At the PBEsol level, Zr7Zn [Fmm2] shows a phonon-limited resistivity at 300 K along the best direction of 132.61 μΩ cm, a ratio of the highest to the lowest resistivity by direction of 1.23, a phonon-limited resistivity at 77 K by Ziman's formula of 28.37 μΩ cm, a rise of the phonon-limited resistivity with temperature at 300 K of 0.35 % per K, a Drude lifetime of the electrons at 300 K of 4.2 fs and a plasma energy in PBEsol of 2.80 eV.
According to PBEsol, YbRh2Si2 [I4/mmm] has a phonon-limited resistivity at 300 K along the best direction of 5.99 μΩ cm, a ratio of the highest to the lowest resistivity by direction of 1.93, a phonon-limited resistivity at 77 K by Ziman's formula of 1.17 μΩ cm, a rise of the phonon-limited resistivity with temperature at 300 K of 0.39 % per K, a Drude lifetime of the electrons at 300 K of 33.8 fs and a plasma energy in PBEsol of 4.05 eV.
According to PBEsol, MgRh4Al3 [P4/mmm] has a phonon-limited resistivity at 300 K along the best direction of 3.57 μΩ cm, a ratio of the highest to the lowest resistivity by direction of 1.09 and a resistivity at 300 K of a square wire 8 nm wide of 28.1 μΩ cm.
At the PBEsol level, L10 NiZn shows a phonon-limited resistivity at 300 K along the best direction of 2.43 μΩ cm, a ratio of the highest to the lowest resistivity by direction of 2.00, a phonon-limited resistivity at 77 K by Ziman's formula of 0.56 μΩ cm, a rise of the phonon-limited resistivity with temperature at 300 K of 0.362 % per K, a Drude lifetime of the electrons at 300 K of 32.7 fs and a plasma energy in PBEsol of 6.41 eV.
According to PBEsol, BaOs2As2 [I4/mmm] has a phonon-limited resistivity at 300 K along the best direction of 39.56 μΩ cm, a ratio of the highest to the lowest resistivity by direction of 6.71, a phonon-limited resistivity at 77 K by Ziman's formula of 11.58 μΩ cm, a rise of the phonon-limited resistivity with temperature at 300 K of 0.35 % per K, a Drude lifetime of the electrons at 300 K of 10.4 fs and a plasma energy in PBEsol of 2.92 eV.
At the PBEsol level, Li3In [P4/mmm] shows a phonon-limited resistivity at 300 K along the best direction of 13.47 μΩ cm, a ratio of the highest to the lowest resistivity by direction of 1.49, a phonon-limited resistivity at 77 K by Ziman's formula of 3.09 μΩ cm, a rise of the phonon-limited resistivity with temperature at 300 K of 0.364 % per K, a Drude lifetime of the electrons at 300 K of 7.3 fs and a plasma energy in PBEsol of 6.24 eV.
At the PBEsol level, Re2Zn [P63/mmc] shows a phonon-limited resistivity at 300 K along the best direction of 15.26 μΩ cm, a ratio of the highest to the lowest resistivity by direction of 1.14 and a resistivity at 300 K of a square wire 8 nm wide of 26.7 μΩ cm.
According to PBEsol, Li2MgPt4Zn [P4/mmm] has a phonon-limited resistivity at 300 K along the best direction of 3.99 μΩ cm, a ratio of the highest to the lowest resistivity by direction of 1.10, a phonon-limited resistivity at 77 K by Ziman's formula of 0.82 μΩ cm, a rise of the phonon-limited resistivity with temperature at 300 K of 0.36 % per K, a Drude lifetime of the electrons at 300 K of 25.8 fs and a plasma energy in PBEsol of 6.79 eV.
According to PBEsol, ScNi2Al5 [I4/mmm] has a phonon-limited resistivity at 300 K along the best direction of 8.75 μΩ cm, a ratio of the highest to the lowest resistivity by direction of 1.86 and a resistivity at 300 K of a square wire 8 nm wide of 19.7 μΩ cm.
According to PBEsol, Li2PdAg2 [R-3m] has a phonon-limited resistivity at 300 K along the best direction of 2.48 μΩ cm, a ratio of the highest to the lowest resistivity by direction of 5.74, a phonon-limited resistivity at 77 K by Ziman's formula of 0.57 μΩ cm, a rise of the phonon-limited resistivity with temperature at 300 K of 0.37 % per K, a Drude lifetime of the electrons at 300 K of 30.3 fs and a plasma energy in PBEsol of 6.86 eV.
At the r²SCAN level, LiLaBiSb [P4/nmm] shows a phonon-limited resistivity at 300 K along the best direction of 25.60 μΩ cm, a ratio of the highest to the lowest resistivity by direction of 28.01, a phonon-limited resistivity at 77 K by Ziman's formula in r2SCAN of 8.18 μΩ cm, a rise of the phonon-limited resistivity with temperature at 300 K in r2SCAN of 0.34 % per K, a Drude lifetime of the electrons at 300 K in r2SCAN of 10.5 fs and a plasma energy in r2SCAN of 3.52 eV.
According to PBEsol, CaCdN [P4/nmm] has a phonon-limited resistivity at 300 K along the best direction of 11.13 μΩ cm, a ratio of the highest to the lowest resistivity by direction of 39.71, a phonon-limited resistivity at 77 K by Ziman's formula of 2.54 μΩ cm, a rise of the phonon-limited resistivity with temperature at 300 K of 0.39 % per K, a Drude lifetime of the electrons at 300 K of 16.5 fs and a plasma energy in PBEsol of 4.24 eV.